Task: estimate the LAK ΔSCF on r²SCAN geometries result for a hydroxyl's O at an O vacancy holding two H (charge +2) in amorphous InGaZnO_x (In/Ga/Zn molar ratio 3/1/2) (remark: a learned potential made the glass; without the cell's charged background, about 0.2 eV higher per unit of positive charge; some sites include a lasting rearrangement of the glass).
Answer: average O 1s binding energy shift of 7 sites with respect to the O average in the defect-free film 1.61 eV, O 1s core-level binding energy shift relative to the O average in the defect-free film (minimum over 7 sites) 1.31 eV and Eb(O 1s, highest of 7 sites) − Eb(O 1s, defect-free film mean) 2.25 eV

Task: estimate the HSE06 ΔSCF on r²SCAN geometries result for the O atom (of those within 4 Å) whose 1s level changes most at an O vacancy holding one H (charge -1; with two electrons trapped on metals) in amorphous-phase InGaZnO4 (remark: not checked against measurements; a learned potential made the glass; without the cell's charged background, about 0.2 eV higher per unit of positive charge; most sites may ionize in a larger cell; some sites aren't minima in HSE06; some sites include a lasting rearrangement of the glass; most sites are probably less stable than at charge +1).
Answer: average O 1s binding energy shift of 66 sites with respect to the O average in the defect-free film -0.41 eV, O 1s core-level binding energy shift relative to the O average in the defect-free film (minimum over 66 sites) -1.33 eV, Eb(O 1s, highest of 66 sites) − Eb(O 1s, defect-free film mean) 0.93 eV, O 1s core-level binding energy shift relative to the O average in the defect-free film, averaged over the 6 sites bonded to 2 Ga and 1 Zn -0.24 eV, O 1s core-level binding energy shift relative to the O average in the defect-free film, averaged over the 5 sites bonded to 1 Ga and 2 Zn -0.68 eV and O 1s core-level binding energy shift relative to the O average in the defect-free film, averaged over the 9 sites bonded to 2 In and 1 Ga -0.28 eV

Q: What does PBEsol ΔSCF on r²SCAN+rVV10 geometries give for an O atom (bonded to C and Ru, and to Ru of the surface; O-C 1.39 Å, O-Ru 2.08 Å, O-surface Ru 2.04 Å) of intact adsorbed Ru(acac)3 on clean Ru(0001) (coverage 0.63 per nm²) (remark: not checked against measurements; partly dissociated, with a bond stretched by over 18%)?
A: The XPS chemical shift of O 1s vs. O bonded to 2 H in H2O(g) (adsorbate-free surface work function added) is -3.27 eV.

Task: estimate the HSE06 ΔSCF result for an O atom (bonded to 2 Si at 1.62 to 1.63 Å with an angle of 137°; 3.5 Å from the defect's centre; 3.0 Å into the amorphous SiO2 from the interface) at a Si dangling bond (backed by three Si, a centre of the Pb family) with added NH2 (charge 0; 0.1 Å into the amorphous SiO2 from the interface) in a stack of Si(001) with an overlayer of SiO2 (model 3) (remark: atoms' shifts narrowly missed their lab check; one small model of the interface).
Answer: O 1s XPS peak shift toward higher binding energy from the average position inside the amorphous SiO2 before the defect is introduced -0.09 eV